Calculated properties

* tetragonal ordered Pd₂AgMg₀.₅Zn₀.₅ (P4/mmm): PET-MAD-S 1.6 (machine-learned potential) lowest Γ-point phonon frequency excluding acoustic modes (imaginary reported as negative) 92.03 cm-1
* cubic NaBaZnSb (F4̄3m): PET-OMat-S+D3(BJ) (machine-learned potential) lowest Γ-point phonon frequency excluding acoustic modes (imaginary reported as negative) 69.88 cm-1
* Fr3Bi (P63/mmc): PET-MAD-S 1.6 (machine-learned potential) lowest Γ-point phonon frequency excluding acoustic modes (imaginary reported as negative) 16.87 cm-1
* monoclinic Ba₂Si₃O₈ (dibarium trisilicate) (C2/m): rigid-ion Morse (force field) lowest Γ-point phonon frequency excluding acoustic modes (imaginary reported as negative) -40.09 cm-1
* orthorhombic Co₂Pt₇ (Fmmm): PET-OMat-S (machine-learned potential) lowest Γ-point phonon frequency excluding acoustic modes (imaginary reported as negative) 77.01 cm-1
* Mn2FeNi9 (P-3m1): PET-OMat-S (machine-learned potential) lowest Γ-point phonon frequency excluding acoustic modes (imaginary reported as negative) 124.6 cm-1
* Nb8CuNi3Ag12 (R-3m): PET-OMat-S (machine-learned potential) lowest Γ-point phonon frequency excluding acoustic modes (imaginary reported as negative) -59.97 cm-1
* rhombohedral Na₄HgP₂ (R3̄m), uniaxial ε_[0001] = +1.5%, ε_⊥ = 0: GGA-PBEsol lowest Γ-point phonon frequency excluding acoustic modes (imaginary reported as negative) 49.97 cm-1
* Pb5Sn2Te7 (Immm): GFN1-xTB (tight binding) lowest Γ-point phonon frequency excluding acoustic modes (imaginary reported as negative) 24.28 cm-1
* monoclinic SnSi₄O₉ (C2): HISS lowest Γ-point phonon frequency excluding acoustic modes (imaginary reported as negative) 72.27 cm-1
* orthorhombic Cu₃Ga₂Sn (Amm2): PET-OMAD-S (machine-learned potential) lowest Γ-point phonon frequency excluding acoustic modes (imaginary reported as negative) 56.91 cm-1
* cubic Mg₂SnS₄ (Fd3̄m): MACE-MPA-0 (machine-learned potential) lowest Γ-point phonon frequency excluding acoustic modes (imaginary reported as negative) 86.88 cm-1
* Co7Cu (Fm-3m): MACE-MPA-0 (machine-learned potential) lowest Γ-point phonon frequency excluding acoustic modes (imaginary reported as negative) 101.2 cm-1
* triclinic C₂₀H₁₄N₂O₈ (P1̄): rVV10 lowest Γ-point phonon frequency excluding acoustic modes (imaginary reported as negative) 41.37 cm-1
* La12Sn3Al (P4/mmm): HSE06 hybrid DFT lowest Γ-point phonon frequency excluding acoustic modes (imaginary reported as negative) 26.87 cm-1
* YCo2Ge2 (I4/mmm): PET-OMat-S (machine-learned potential) lowest Γ-point phonon frequency excluding acoustic modes (imaginary reported as negative) 139.4 cm-1
* tetragonal LiTaF₆ (lithium hexafluorotantalate) (P4₂/mcm): r2SCAN meta-GGA lowest Γ-point phonon frequency excluding acoustic modes (imaginary reported as negative) -134.6 cm-1, mean electronic dielectric constant ε_∞ 2.270, orientationally averaged refractive index in the long-wavelength limit 1.507, optical birefringence (extraordinary minus ordinary) 0.000
* tetragonal Mn₃Pd₃Pt₂Ni₂ (P4mm): PET-OMat-S (machine-learned potential) lowest Γ-point phonon frequency excluding acoustic modes (imaginary reported as negative) 45.45 cm-1
* tetragonal Ir₃Ni₂Cu (P4mm): PET-OMat-S (machine-learned potential) lowest Γ-point phonon frequency excluding acoustic modes (imaginary reported as negative) 65.42 cm-1
* triclinic C₁₀H₁₆N₂O₂ (P1̄): rVV10 lowest Γ-point phonon frequency excluding acoustic modes (imaginary reported as negative) 71.18 cm-1
* tetragonal FeMnAl₂ (P4/mmm): GGA-PBEsol lowest Γ-point phonon frequency excluding acoustic modes (imaginary reported as negative) 215.9 cm-1
* orthorhombic YZnIn (Imm2): PET-MAD-S 1.6 (machine-learned potential) lowest Γ-point phonon frequency excluding acoustic modes (imaginary reported as negative) 51.57 cm-1
* tetragonal Mn₂FeCoP₄ (I4̄): SevenNet-0 (machine-learned potential) (remark: doubtful: it relaxed to a cell whose proportions differ from the given one's by over 8%) lowest Γ-point phonon frequency excluding acoustic modes (imaginary reported as negative) -80.60 cm-1
* monoclinic C₃H₉ISn (P2₁/m), P = 1.5 GPa: HSE06+D3(BJ) lowest Γ-point phonon frequency excluding acoustic modes (imaginary reported as negative) -114.2 cm-1
* PdAu5Ni4 (Cmmm): GGA-PBEsol lowest Γ-point phonon frequency excluding acoustic modes (imaginary reported as negative) 63.97 cm-1
* HgZn3Se2Te2 (R3m): Stillinger-Weber (force field) lowest Γ-point phonon frequency excluding acoustic modes (imaginary reported as negative) 37.41 cm-1
* Ti5Cu7 (P-3m1): EAM (force field) lowest Γ-point phonon frequency excluding acoustic modes (imaginary reported as negative) 33.51 cm-1
* Cd2Ga2Sn3 (P-1): r2SCAN meta-GGA lowest Γ-point phonon frequency excluding acoustic modes (imaginary reported as negative) 34.19 cm-1
* hexagonal Ti₄Ni₃ (P6/mmm): GGA-PBEsol lowest Γ-point phonon frequency excluding acoustic modes (imaginary reported as negative) 156.2 cm-1
* tetragonal TiWN (P4/nmm): GGA-PBEsol lowest Γ-point phonon frequency excluding acoustic modes (imaginary reported as negative) 131.2 cm-1
* trigonal CaBNO₅ (P3₁21): SevenNet-l3i5 (machine-learned potential) lowest Γ-point phonon frequency excluding acoustic modes (imaginary reported as negative) -92.57 cm-1
* tetragonal BaMgAg₅P₂ (P4/mmm): MACE-MPA-0 (machine-learned potential) lowest Γ-point phonon frequency excluding acoustic modes (imaginary reported as negative) 60.22 cm-1